First-principles data

Crystal, System, Theory, Remark, Result
amorphous SiO2 with 4.1 OH per nm², "reaction Mo(CO)6 → Mo(CO)5* + CO at a full inhibitor layer of benzotriazole (bound by benzotriazole + OH* → C6H4N3* + H2O; 2.1 per nm²), 1.45 nm² cell, gas at 10 Pa", transition-state theory on r2SCAN+rVV10, not checked against measurements; one patch of a glass that a learned potential made; the slab has a lower form; with estimated vibrations, "Arrhenius activation energy at 250 °C, relative to the adsorbed state 1.33 eV; base-10 logarithm of the Arrhenius A factor for reaction from the adsorbed precursor state in s⁻¹ at 250 °C 12.2; base-10 logarithm of the unimolecular rate constant from the adsorbed state in s⁻¹ at 250 °C -0.7; common logarithm of the rate coefficient for the reverse process (per second) at 250 °C 7.9; kB T² d ln k_des/dT for the gaseous product at 250 °C 0.13 eV; log10 A (s⁻¹) for desorption of the gaseous product at 250 °C 13.5"
polar orthorhombic (Pca21) ZrO2 with Ca on 3.12% of the cation sites and compensating vacancies on 1.56% of the O sites, "(001) film at +2% biaxial strain, one quasi-random Zr31CaO63 cell, uniform polarization reversal through the tetragonal structure", r2SCAN+rVV10, "this method missed its lab check; the tetragonal structure is no minimum here, so the path may pass by others; real films switch at far lower fields", "intrinsic coercive field from the maximum slope of the switching path, forward 6.5 MV/cm; Ec,int from the path's maximum slope, backward direction 5.2 MV/cm"
bare (111)-oriented aluminum surface, "surface Al atom (bonded to 9 Al, and to P of the adsorbate; 0.2 Å above the adsorbate-free surface's top heavy atom) beside intact adsorbed PH3, adsorbed at a surface density of 0.91 × 10¹⁴ per cm²", PBEsol ΔSCF on r2SCAN+rVV10 geometries, "its lab check passed, but had no case like this", BE(Al 2p3/2) relative to the Fermi edge with single-line experimental calibration 72.94 eV; ΔEB(Al 2p3/2) relative to the substrate line 0.30 eV
"chlorinated α-Al2O3(0001), with 5.1 terminal Cl and 5.1 bridging OH per nm²", "etch step *AlCl + *OH + HCl(g) → *AlCl-Cl + H2O(g) (HCl turning OH into H2O), simulation cell with a 1.37 nm² cross-section parallel to the surface", ωB97M-V//r2SCAN+rVV10, not checked against measurements, intrinsic activation energy (relative to the adsorbed reactant) 1.53 eV; ΔETS (relative to the separated reactants) 1.39 eV